ZnCdSe (Zn fraction 0.3125)/ZnMgSe (Zn fraction 0.25) heterostructure on a (001) InP substrate
functional: HSE06 + spin-orbit coupling
electron barrier from the first layer into the second: 0.883 eV
hole barrier from the first layer into the second: 0.669 eV
theoretical first layer's gap: 1.56 eV
theoretical second layer's gap: 3.11 eV

InGaAs (In fraction 0.5)/In0.1875Al0.75Ga0.0625As0.8125Sb0.1875 heterostructure on a (001) InP substrate
functional: HSE06 + spin-orbit coupling
electron barrier from the first layer into the second: 0.841 eV
hole barrier from the first layer into the second: 0.173 eV
theoretical first layer's gap: 0.652 eV
theoretical second layer's gap: 1.67 eV

GaSb/In0.25Al0.75As on In0.7Al0.3As(001)
functional: HSE06 + spin-orbit coupling
electron barrier from the first layer into the second: -0.0939 eV
hole barrier from the first layer into the second: 1.03 eV
theoretical first layer's gap: 0.701 eV
theoretical second layer's gap: 1.64 eV

HgCdTe (Hg fraction 0.6875)/Cd0.625Mg0.375Se0.25Te0.75 heterostructure on a (001) CdTe substrate
functional: HSE06 + spin-orbit coupling
electron barrier from the first layer into the second: 0.996 eV
hole barrier from the first layer into the second: 0.544 eV
theoretical first layer's gap: 0.105 eV
theoretical second layer's gap: 1.65 eV